DFT results

compound, functional, distance to the nearest Mg atom (at the easiest hop's saddle) [Å], height above the clean surface's outermost atom (at the easiest hop's saddle) [Å], magnitude of its Hirshfeld spin moment (at the easiest hop's saddle) [μB]
isolated O adatom on Mg(0001), r²SCAN+rVV10, 1.91, 0.34, 0.00